First-principles data

Rb4GeSe4 (P42/nmc) by r²SCAN+rVV10 => mean electron effective mass 0.47 m_e
scheelite calcium wolframate by r²SCAN => mean electron effective mass 3.70 m_e
monoclinic C2 Cl4 O2 (No. 14) by r²SCAN+rVV10 => mean electron effective mass 7.20 m_e
orthorhombic diindium trisulfide (No. 55) by r²SCAN+rVV10 => mean electron effective mass 0.21 m_e
orthorhombic Ca1 K2 O4 Ti1 (No. 31) by r²SCAN => mean electron effective mass 0.69 m_e
tetragonal Cs1 Hg1 Li1 Te2 (No. 119) by r²SCAN+rVV10 => mean electron effective mass 0.17 m_e
tetragonal lithium tetrachlorogallate (No. 82) by r²SCAN+rVV10 => mean electron effective mass 0.68 m_e
monoclinic Ba1 Ca1 Te2 (No. 12) by r²SCAN+rVV10 => mean electron effective mass 0.39 m_e